Calculated properties

Al8C2S7O (Cm) by DFT-LDA (remark: doubtful: the cell and its end members may not have kept one structure) => energy relative to the composition-weighted average of Al4CO4 and Al4CS4 in their Cmc21 forms 68.95 meV atom⁻¹